Task: estimate the r2SCAN result for Pt₂Te (space group P6₃/mmc, no. 194).
Answer: rms displacement along one axis at 298 K (Pt) 0.078 Å and rms displacement along one axis at 298 K (Te) 0.084 Å